Task: estimate the transition-state theory on rev-vdW-DF2//r²SCAN+rVV10 result for MoCl5 adsorbed on a full inhibitor layer of aniline (bound by aniline + OH* → C6H6N* + H2O; 3.3 per nm²) on hydroxylated hexagonal La2O3(0001) (10.0 OH/nm²) (1.20 nm² cell) (remark: not checked against measurements; the adsorbed precursor is ionized, so this holds only at about one per cell; the slab has a lower form; the surface has many forms, and lower ones may exist; with estimated vibrations).
Answer: Arrhenius E_des for intact molecular desorption at 400 °C 0.67 eV, log10 of the rate constant for non-dissociative desorption in s⁻¹ at 250 °C 10.1, log10 of the rate constant for non-dissociative desorption in s⁻¹ at 400 °C 11.5 and log10 of the rate constant for non-dissociative desorption in s⁻¹ at 550 °C 12.4

Q: What does transition-state theory on r²SCAN+rVV10 give for the reaction Hf(NMe2)4 → C8H23HfN4* + H* (by C-H scission; Hf(NMe2)4 = tetrakis(dimethylamido)hafnium) at a full inhibitor layer of (dimethylamino)trimethylsilane (bound by SiMe3(NMe2) → SiC5H14N* + ½ H2; 2.0 per nm²), less one molecule per cell, on bare rhodium(111) (0.99 nm² cell, gas at 10 Pa) (remark: not checked against measurements; r2SCAN+rVV10's magnetism here may be an artefact; with estimated vibrations)?
A: The activation energy for reaction out of the adsorbed state from the Arrhenius equation at 250 °C is 0.27 eV, the log10(ν / s⁻¹) of the reaction out of the adsorbed state at 250 °C is 8.5, the log10(k/s⁻¹) from the adsorbed state at 250 °C is 5.8, the decadic logarithm of the reverse reaction rate constant, k in s⁻¹, at 250 °C is 5.9 and the lg of the reactive collision probability at the surface at 250 °C is -2.2.